Calculated properties

Calculations on a substrate-free Hf0.5Zr0.5O2 film with a thickness of 8 cation layers, cut parallel to the (011) plane of the polar Pca21 crystal (polar axis c, Hf and Zr in alternate planes, with 1 H2O taken up on each face per 37 Å² cell) with one-shot HSE06 on r²SCAN+rVV10 orbitals and geometries (remark: this method missed its lab check; it may have no barrier to the lower form; sensitive to the arrangement of H; only metastable; the k-mesh can miss a band edge) yield a depth of the bulk valence band maximum below the vacuum level of the positive polar face of 6.70 eV and an IE from the bulk valence band edge (P⁻ face) of 8.71 eV.
With r2SCAN meta-GGA, we obtain for an Ag_In center in bixbyite indium oxide (space group Ia-3, cubic) (C2-symmetric In site, neutral) an Ag off-site displacement Δr of 0.16 Å.